bixbyite In2O3, interstitial N atom (N(i)), charge 0, spin 1/2, about C1 symmetry, nucleus: In with 6 O at 2.12 to 2.34 Å and 1 N at 2.13 Å, 2.13 Å from the atom with the most spin by r2SCAN on HSE06 geometries -> quadrupolar coupling constant C_Q of ¹¹⁵In -212 MHz, integrated spin magnetization in the atom's Voronoi volume -0.003 electrons
GaInO4Zn in P2/m, oxygen–zinc divacancy (V(O)–V(Zn)), Ga and Zn ordered in rows, charge +1, spin 1/2, on the O site with 2 Ga and 2 Zn at a mean 1.99 Å, about C1 symmetry, nucleus: In with 6 O at 2.12 to 2.23 Å, 2.22 Å from the atom with the most spin by DD-PBE0 on HSE06 geometries -> quadrupolar coupling constant C_Q of ¹¹⁵In 178 MHz, integrated spin magnetization in the atom's Voronoi volume -0.005 electrons